| compound | symmetry | theory | result |
|---|---|---|---|
| Hf₂Co₃BeSi₄ | P4̄m2 | DFT (r2SCAN) | bulk modulus 191 GPa |
| LiGeI₃ | P3m1 | r2SCAN+D4 | computed excess of a free layer's least direct gap over its band gap 0.00 eV; depth of a free layer's highest filled level below the vacuum's 6.56 eV; step in the vacuum level across a free layer 1.25 eV; computed excess of a free layer's band gap over the crystal's -0.05 eV; net moment of a free layer 0 μB per nm² |
| Sc₇Ti₃Ge₂Si₈ | Pm | DFT (PBE) | density 3.96 g/cm³; energy above competing phases 27 meV/atom; cohesive energy 5.22 eV/atom; states at Fermi level 0.51 per eV per atom |
| LiSrAs | Pnma | DFT (r2SCAN) | density 4.04 g/cm³; energy above competing phases -62 meV/atom; cohesive energy 3.29 eV/atom |